[DD-PBE0] hydrogen interstitial (H_i) in a-In-Ga-Zn-O with In:Ga:Zn = 1:3:6, site average (remark: a learned potential made the glass; not checked against measurements): charge transition level ε(+1/-1) below the CBM with the -1 state restricted to the hydride = -0.15 eV
[DD-RSH-CAM] zinc-blende cadmium sulphide in F-43m, no. 216, P_S (remark: a charge may not be stable; this method missed its lab check on levels): emission FWHM at room temperature for electron capture in charge state 0 = 0.39 eV
[transition-state theory on optB88-vdW//r2SCAN+rVV10] bare molybdenum(110), reaction TaCl5 → TaCl4* + Cl* at a full inhibitor layer of butanethiol (bound by BuSH → C4H9S* + ½ H2; 5.9 per nm²), A = 1.54 nm², P = 10 Pa (remark: not checked against measurements; from a constrained structure, not a true saddle; its electronic state is in doubt; the inhibitors move aside, over an unknown barrier; the top may be a constrained point on the way into the layer; with estimated vibrations): log10 of the surface reaction rate constant relative to the adsorbed state, k in s⁻¹, T = 400 °C = -13.3
[PBE0-D3(BJ)//ωB97X-D3(BJ)] gas-phase ion-pair formation e⁻ + SiMe2(OMe) → SiMe2⁺ + OCH3⁻ + e⁻ (remark: not checked against measurements): 0 K thermochemical limit for the reaction = 9.93 eV
[ωB97X-D3(BJ)] gaseous NHiPr, name: isopropylaminyl radical: ZPVE = 2.907 eV
[a collision-limit estimate on ωB97M-V//PBE0-D3(BJ)] gas-phase reaction IrCp(C2H4)2 → IrCp(C2H4) + C2H4 (remark: not checked against measurements): log₁₀ of the upper-bound high-pressure-limit rate coefficient in s⁻¹ at 200 °C = -3.3, log₁₀ of the upper-bound high-pressure-limit rate coefficient in s⁻¹ at 300 °C = 0.5, log₁₀ of the upper-bound high-pressure-limit rate coefficient in s⁻¹ at 400 °C = 3.2
[PBEsol on r2SCAN+rVV10 geometries] vacuum-separated ZrO2 (011) slab containing 8 cation planes and constructed from the non-centrosymmetric orthorhombic structure (space group Pca2_1), polar c axis, coverage of 1 HF per 38 Å² on each face (remark: not checked against measurements): E(parent bulk) − E(monoclinic P21/c bulk) = 52.3 meV per cation
[RPBE-D3//r2SCAN+rVV10] As(OEt)3 adsorbed on hydroxylated α-Al2O3(0001), with 15.3 bridging OH per nm², 0.73 intact molecules per nm² (remark: not checked against measurements): adsorption energy, negative when adsorption is favourable = -1.13 eV
[r2SCAN+rVV10] NH2 on CH3-terminated Si(111), all top-layer Si dangling bonds capped by CH3, 0.87 intact molecules per nm² (remark: at best metastable, as a reacted form is lower in r2SCAN+rVV10; a bond of the surface opens): vacuum level shift upon adsorption = -0.04 eV, adsorbate spin magnetic moment from Hirshfeld partitioning (absolute value) = 0.04 μ_B
[r2SCAN+rVV10] Pca21-phase Hf0.5Zr0.5O2 doped with 6.25% Al and 3.12% Si (cation-site basis) and containing 1.56% compensating O vacancies (O-site basis), σ = 0, single SQS configuration, Zr15Hf14Al2SiO63 (remark: the polar phase is strongly distorted): volume per cation = 33.02 Å^3, average anion off-centering along the polar direction, relative to the fluorite sites = 0.195 Å
[rev-vdW-DF2 on r2SCAN+rVV10 geometries] AlN in non-crystalline form, one Ne atom, lowest-energy solute site in one amorphous cell, centred 2.05 Å from the nearest atom of the solute-free host, minimum solute–host separation r(Ne–N) = 2.55 Å (remark: not checked against measurements; a learned potential made the glass; bonds of the glass change): energy of solution from the gas phase (negative if energetically favourable) = 0.74 eV
[optB88-vdW//rev-vdW-DF2] the reaction W(CH3)6(g) + 2 SiH3CH3(g) → WSi2(s) + C2H6(g) + 6 CH4(g) (remark: this method missed its lab check, putting depositions too far uphill): electronic contribution to the reaction energy = -7.70 eV, thermodynamic driving force as ΔG of reaction at 200 °C, each gas at 1 bar = -9.41 eV, thermodynamic driving force as ΔG of reaction at 300 °C, each gas at 1 bar = -9.83 eV, thermodynamic driving force as ΔG of reaction at 400 °C, each gas at 1 bar = -10.24 eV
[PBEsol (partly with r2SCAN force constants) + T-matrix and Boltzmann transport] tetragonal rutile stannic oxide, P_Sn, defects of charge +1 at 1 × 10²⁰ cm⁻³, no scattering by free electrons or holes (remark: the same calculation in r2SCAN missed its lab check on dopants that give free carriers; the defect's scattering is probably a little low): mean phonon-defect scattering rate at 1.5 THz (force-constant perturbation only) = 0.65 ns⁻¹, mean phonon-defect scattering rate at 2 THz (force-constant perturbation only) = 2.5 ns⁻¹, mean phonon-defect scattering rate at 3 THz (force-constant perturbation only) = 45 ns⁻¹, mean phonon-defect scattering rate at 4 THz (force-constant perturbation only) = 59 ns⁻¹, mean phonon-defect scattering rate at 6 THz (force-constant perturbation only) = 75 ns⁻¹, mean phonon-defect scattering rate at 8 THz (force-constant perturbation only) = 120 ns⁻¹
[scalar-relativistic ωB97M-V] pair of neutral Be and N atoms in vacuum, lowest-energy state found, with respect to the isolated atoms (remark: not checked against measurements): interaction energy ΔE_int at 0.25 Å = 470.7 eV, interaction energy ΔE_int at 0.3 Å = 312.1 eV, interaction energy ΔE_int at 0.35 Å = 215.3 eV, interaction energy ΔE_int at 0.4 Å = 154.1 eV, interaction energy ΔE_int at 0.45 Å = 114.2 eV, interaction energy ΔE_int at 0.5 Å = 87.25 eV
[ωB97M-V//ωB97X-D3(BJ)] the gas-phase dissociative ionization e⁻ + GaF3(NHMe2) → GaF2(NHMe2)⁺ + F + 2 e⁻ (remark: not checked against measurements): 0 K thermochemical limit for the reaction = 12.46 eV
[rev-vdW-DF2] (111) face of bare copper, ordered monolayer of the phosphonic acid C4H11O3P (R-PO(OH)2 → RPO3H* + ½ H2, R = butyl), grafting density 4.55 molecules/nm², 1 per simulation cell (remark: not checked against measurements): energy of reaction per attached molecule starting from the unfunctionalised substrate and the gas (negative if downhill) = -1.63 eV, monolayer formation energy per unit area from the uncoated surface and the gas (negative if favourable) = -7.4 eV/nm², bare-surface work function Φ0 = 5.07 eV
[LAK + Boltzmann transport with a constant mean free path] Cu3Au-type Cu3Pt, r²SCAN geometry (remark: not checked against measurements): transverse orbital magnetoresistance ratio averaged over three axes for field times mean free path of 100 T nm = 0.84 %, transverse orbital magnetoresistance ratio averaged over three axes for field times mean free path of 1000 T nm = 17 %, longitudinal Lorentz-force magnetoresistance Δρ/ρ0 (three-axis mean, B × mean free path = 100 T nm) = 0.12 %, longitudinal Lorentz-force magnetoresistance Δρ/ρ0 (three-axis mean, B × mean free path = 1000 T nm) = 2.1 %
[DD-PBE0] an interstitial O2 molecule in amorphous InGaZnO4 (cooled at 3 K/ps), at a site beside a void where it rests at charge 0 as a triplet O2 molecule, with O bonded to In at 2.58 Å, and O bonded to no metal (remark: a learned potential made the glass; not checked against measurements, and a related check on crystals missed; one site in one model): (0/2−) CTL below the CBM = 1.23 eV, (0/−) CTL below the CBM = 1.38 eV, (−/2−) CTL below the CBM = 1.08 eV
[HSE06 on r2SCAN geometries] amorphous In-Ga-Zn oxide (In:Ga:Zn = 1:1:2), In atom (bonded to 6 O at 2.06 to 2.60 Å), defect-free, quenched sample 2 (remark: such values missed their lab check, which had only other elements; a learned potential made the glass): ¹¹⁵In NQCC (C_Q) = -307 MHz
[r2SCAN + dilute-defect thermodynamics] TiAl2 in Cmmm, no. 65, Ti_Al, Al on Wyckoff site 2d, axes chosen so that a < b (remark: not checked against measurements; it's magnetic in only some functionals): low-temperature effective formation energy at exact stoichiometry = 1.38 eV
[ωB97X-D3(BJ)] gaseous FeBr2(CO)2⁺, sextet, cation of: dibromodicarbonyliron (remark: a ground state's spin is unsure): ZPVE = 0.453 eV, smallest harmonic wavenumber = 35 cm^-1, highest normal-mode frequency (harmonic) = 2355 cm^-1
[r2SCAN-D4//ωB97X-D3(BJ)] electron-impact ion-pair formation from gas-phase Se(SiH3) giving SiH3⁺ + Se⁻ (remark: not checked against measurements): 0 K thermochemical limit for the reaction = 9.44 eV
[scalar-relativistic r2SCAN] an isolated pair of neutral Rh and Bi atoms, lowest electronic state found, relative to the separate atoms (remark: not checked against measurements; lacks spin-orbit coupling, which matters here): interaction energy ΔE_int at 1.2 Å = 134.7 eV, interaction energy ΔE_int at 1.3 Å = 87.39 eV, interaction energy ΔE_int at 1.4 Å = 56.43 eV, interaction energy ΔE_int at 1.5 Å = 35.75 eV, interaction energy ΔE_int at 1.6 Å = 21.89 eV, interaction energy ΔE_int at 1.8 Å = 6.810 eV
[CCSD(T)//ωB97X-D3(BJ)] gas-phase dissociative ionization e⁻ + ZrCpBr → ZrCp⁺ + Br + 2 e⁻ (remark: not checked against measurements): 0 K thermochemical limit for the reaction = 10.47 eV
[PBE0-D3(BJ)//ωB97X-D3(BJ)] dissociative electron ionisation of an isolated NiF molecule into Ni⁺, neutral F and 2 outgoing electrons (remark: not checked against measurements): 0 K thermochemical limit for the reaction = 11.97 eV
[RPBE on r2SCAN geometries] added Ta atom in a-WN, starting positions at the largest voids, after relaxation, mean over sites (remark: the same calculation in r2SCAN missed its lab check; a learned potential made the glass; other atoms move most in some hops; single hops understate the barrier to diffusion): min Em (single hop) = 1.38 eV, saddle-point energy of the lowest-barrier hop relative to bulk Ta = 0.56 eV
[B2GP-PLYP-D3(BJ)//ωB97X-D3(BJ)] gaseous ZrCpCl3, name: trichloro(cyclopentadienyl)zirconium (remark: not checked against measurements): IE_v = 9.79 eV, IE_ad = 9.34 eV, VEA = 0.48 eV, electron affinity E(optimized neutral) − E(optimized anion) = 1.00 eV, vertical electron detachment energy of the anion = 1.39 eV
[r2SCAN-D4//ωB97X-D3(BJ)] gaseous InMe2Ph, name: dimethyl(phenyl)indium (remark: not checked against measurements): IE_v = 8.38 eV, IE_ad = 7.76 eV, electron affinity E(optimized neutral) − E(optimized anion) = 0.60 eV, vertical electron detachment energy of the anion = 1.28 eV
[HSE] interstitial O in a stack of amorphous Al2O3 between W(110) electrodes with 6.2 more O per nm², 8.6 Å from the electrode's outer plane at interface 1, in the amorphous Al2O3, 8.8×10¹³ per cm² (remark: one site in one model; includes a wider rearrangement of the stack; a lone defect's would differ; only one void was searched; not checked against measurements): E^f at EF of the metal electrode, vs. O2 molecules = -3.53 eV
[r2SCAN on HSE06 geometries] monoclinic hafnia in P2_1/c, no. 14, As_O, charge 0, spin 1/2, on the O site with 3 Hf at a mean 2.08 Å, about C1 symmetry, nucleus: O with 4 Hf at 2.16 to 2.24 Å, 2.79 Å from the atom with the most spin (remark: this charge is never the stable one; in a test radical the isotropic part was over 25% off the all-electron value): isotropic ¹⁷O HFCC = -46.2 MHz, ¹⁷O dipolar hyperfine coupling T (A∥ = a_iso + 2T) = -10.5 MHz
[r2SCAN-D4//ωB97X-D3(BJ)] ionizing electron–Co(CO)4 collision producing Co(CO)3 + CO⁺ + 2e in the gas phase (remark: not checked against measurements): 0 K thermochemical limit for the reaction = 15.39 eV
[PBEsol on r2SCAN geometries] InP in F-43m, slip by 1/6[11-2] on (111), in the glide set, under 2% compressive biaxial strain in the plane (remark: not checked against measurements): γus (normal relaxation only) = 1177 mJ/m², generalized stacking fault energy (GSFE) at the end of the slip path, relaxed only normal to the fault plane = 17.8 mJ/m²